DFT results

DFT-r2SCAN run on Ni4 Sn4 Y3 [Immm] finished: wavelength (dip in reflectance) = 500 nm, reflectance (dip in reflectance) = 35 %
DFT-r2SCAN run on La2 Ru1 Sr1 [R3m] finished: wavelength (dip in reflectance) = 420 nm, reflectance (dip in reflectance) = 49 %
r²SCAN+rVV10 run on La5 P6 Y1 [C2/m] finished: wavelength (dip in reflectance) = 480 nm, reflectance (dip in reflectance) = 30 %
DFT-r2SCAN run on Ag2 Ca1 Ga3 [C2/m] finished: wavelength (dip in reflectance) = 520 nm, reflectance (dip in reflectance) = 63 %